- Sr$_{2}$Rh$_{3}$CuAs$_{4}$ (P-4m2): r2SCAN volume 18.9 Å³ per atom
- Li$_{4}$Ni$_{3}$Ti$_{3}$Sn$_{2}$O$_{16}$ (P1): r²SCAN+U volume 10.3 Å³ per atom
- TlNiTeO$_{6}$ (P4$_{2}$nm): r²SCAN+U volume 11.9 Å³ per atom
- Zr$_{2}$W$_{3}$Si$_{4}$ (P2$_{1}$/c): r2SCAN volume 15.6 Å³ per atom
- BaCaLaSbO$_{6}$ (P-1): r2SCAN volume 15.2 Å³ per atom
- Ti$_{12}$InSn$_{3}$ (Pmmm): r2SCAN volume 18.3 Å³ per atom
- Mg$_{3}$ZrCd$_{4}$ (P4/mmm): r2SCAN volume 20.9 Å³ per atom
- NaCa$_{2}$NpO$_{6}$ (R3): r2SCAN volume 14.4 Å³ per atom
- YNiSi (I4$_{1}$md): r2SCAN volume 18.0 Å³ per atom
- MnCuAu$_{4}$ (C2/m): r2SCAN volume 16.2 Å³ per atom
- Sc$_{2}$WNi$_{9}$ (P4/mmm): r2SCAN volume 12.1 Å³ per atom
- UCoAl (P-62m): r2SCAN volume 16.8 Å³ per atom